Computed values

| formula | space group | case | theory | remark | result |
|---|---|---|---|---|---|
| bilayer-stepped 4H-SiC(000-1):H surface | - | reaction CH3(g) + H* → CH4(g) (abstraction by a radical) at a surface Si atom at a step's edge, surface cell area 2.62 nm² | r²SCAN+rVV10 | this method missed its lab check on barriers | Ea from the adsorbed state 0.19 eV; transition-state energy relative to the separated reactants 0.07 eV; activation energy of the reverse reaction starting from the adsorbed products 1.00 eV; overall energy barrier including desorption (largest rise from any state to a later one) 0.19 eV |
| the gas-phase dissociative ionization e⁻ + Co(SiH3)(CO)2 → Co(CO)2⁺ + SiH3 + 2 e⁻ | - | - | B2GP-PLYP-D3(BJ)//ωB97X-D3(BJ) | not checked against measurements; a ground state's spin is unsure | thermochemical threshold at 0 K 8.77 eV |
| C | Fd-3m | interstitial H, with the pure elements as reservoirs | HSE06 | not checked against measurements | defect formation enthalpy with the Fermi energy at midgap 5.04 eV; energetically most favorable charge state, Fermi level halfway between VBM and CBM 0.00 e; ΔEf(q = +1) with the Fermi energy at the VBM 3.49 eV; ΔEf(q = 0) with the Fermi energy at the VBM 5.04 eV; ΔEf(q = -1) with the Fermi energy at the VBM 8.95 eV |
| single Cu adatom on Cu(111) with 25% of the surface-layer atoms replaced by Ru | - | - | RPBE | the same calculation in r2SCAN+rVV10 missed its lab check on metal adatoms; the slab's magnetism may be an artefact; the added element's arrangement is assumed | adatom adsorption energy E_ads (gas-phase atom as zero, negative if bound) -2.446 eV |
| removal of one fluorine atom from an isolated C6F14 molecule to leave CF3CFCF2CF2CF2CF3 | - | parent molecule: perfluorohexane | B2GP-PLYP-D3(BJ)//ωB97X-D3(BJ) | not checked against measurements | D_0 4.79 eV |
| α-quartz SiO2 | P3221 | As-vacancy pair (As(Si)–Vac(Si)), charge 0, spin 1/2, about C1 symmetry, nucleus: Si with 4 O at 1.60 to 1.62 Å, 3.6 Å from the atom with the most spin | DD-PBE0 on HSE06 geometries | the isotropic part lacks core polarization | isotropic part of the ²⁹Si hyperfine tensor -0.14 MHz; ²⁹Si anisotropic hyperfine parameter b (with A∥ = a + 2b) -0.30 MHz |
| dissociation of adsorbed Ta(CH3O)3(NH3) to adsorbed Ta(CH3O)3 and NH3 on N-terminated ε-TaN(10-11) | - | - | rev-vdW-DF2 | - | transition-state Ta–N bond length for the bond being broken 3.10 Å; imaginary frequency of the transition state (magnitude, rigid slab) 172 cm⁻¹; net adsorbate charge at the transition state from Bader analysis -0.56 e; ZPE difference between transition state and initial state -0.06 eV |
| InGaZnO4 (amorphous, quench rate = 270 K/ps) | - | O atom (bonded to 3 In and 1 Zn at 1.88 to 2.49 Å), quenched sample no. 4, free of defects | r²SCAN with semicore states | such values missed their lab check; a learned potential made the glass | electric quadrupole coupling constant C_Q of the O-17 nucleus -2.23 MHz |
| amorphous Al2O3 with 7.2 OH per nm² | - | reaction O-H* + Mo(NtBu)2(NMe2)2 → O-Mo(NtBu)2(NMe2)* + HNMe2 (Mo(NtBu)2(NMe2)2 = bis(tert-butylimido)bis(dimethylamido)molybdenum) at a full inhibitor layer of butylphosphonic acid (bound by BuPO3H2 + OH* → PC4H10O3* + H2O; 5.4 per nm²), less one molecule per cell,, 1.11 nm² cell | r²SCAN+rVV10 | not checked against measurements; crowded by its periodic images; from a constrained structure, not a true saddle; one patch of a glass that a learned potential made; the reference layer relaxed to a lower form; the slab has a lower form | activation barrier relative to the adsorbed state 8.42 eV |
| free-standing (110) slab of polar orthorhombic (Pca21) ZrO2 with 8 cation layers | - | polar c axis, coverage of 3 H2O per 37 Å² on each face | one-shot HSE06 on r²SCAN+rVV10 orbitals and geometries | the same calculation in r2SCAN+rVV10 missed its lab check | surface formation energy (mean of both faces, relative to the crystal and free H2O at 0 K) -0.27 J/m2; binding energy per adsorbed H2O relative to the pristine film (negative for favorable binding) -1.390 eV |
| the first intermediate in the aqueous cleavage of the Si-O bond of Si(OSiH3)(OH)2-OSiH3 (a cluster model of SiO2) by NH3 | - | 3 further explicit waters, etchant at 1 mol/L, associative path; at this point: adduct | ωB97M-V/SMD//B3LYP-D4 | - | WBI(Si–O_leaving) 0.58; IAO charge on the central Si atom 1.85 e; partial charge on the leaving oxygen from intrinsic atomic orbital analysis -1.03 e; Wiberg bond index (WBI) for the new Si-N bond 0.41 |
| single Ir atom on freestanding InSe monolayer with one Se vacancy in the top Se layer | - | adsorption from the upper side, relaxed | r²SCAN+rVV10 | this method missed its lab check | z coordinate relative to the sheet's mid-plane 2.61 Å |
| supported Pd_3 cluster on bare TiN(100) | - | without surface reaction | r²SCAN+rVV10 | this method missed its lab check | energy of the heaped or upright form less the flat-lying form 0.30 eV |
| one Re atom on free-standing monolayer h-BN with a single N vacancy | - | where it lands from above, in a periodic sheet of 71 atoms | r²SCAN+rVV10 | - | HOMO energy relative to the vacuum level on the atom's side -4.34 eV; LUMO energy relative to the vacuum level on the atom's side -2.86 eV |
| amorphous oxide of In and Zn in the atomic ratio 1:3 | - | In atom (bonded to 5 O; 3.27 Å from the defect) at interstitial H (charge -1; as a hydroxyl; nearest metals Zn at 2.2 Å, Zn at 2.4 Å, Zn at 2.4 Å, In at 2.6 Å and Zn at 2.7 Å) | HSE06 on r²SCAN geometries | such values missed their lab check, which had only other elements; a learned potential made the glass; it may ionize in a larger cell; metals trap two of the electrons, and in HSE06 such forms are almost never as stable as charge +1; includes a lasting rearrangement of the glass | ¹¹⁵In nuclear quadrupole coupling constant (C_Q) 202 MHz |
| wurtzite GaN | - | interstitial Mo atom (Mo(i)), total magnetic moment 2 μB for q = +2 and 1 μB for q = +1 | HISS + one-dimensional multiphonon theory with HSE06 coupling | the carrier changes its orbital on the way; near or past the s-wave limit, so it only shows fast capture; such values missed their lab check badly, and real capture can be far faster | electron capture cross-section σn at 300 K via direct multiphonon emission, defect charge q = +2 before capture 2.2e-14 cm² |